CoNi3Si8 [Pm-3m, no. 221]; r²SCAN; ρ_calc 4.98 g/cm³; formation energy with respect to competing phases -18 meV atom⁻¹; cohesive energy (E_coh) 5.06 eV per atom; DOS at E_F 0.12 per eV per atom
Nb2Fe3Co [P63/mmc, no. 194]; GGA-PBEsol; shear modulus μ 104 GPa; Young's modulus 271 GPa
Hg2InBi5(001) surface [Cm, no. 8]; r²SCAN+rVV10; surface energy γ 0.47 J m⁻²
C54 TiSi2 [Fddd], (001) surface; GGA-PBEsol; surface energy γ 2.13 J m⁻²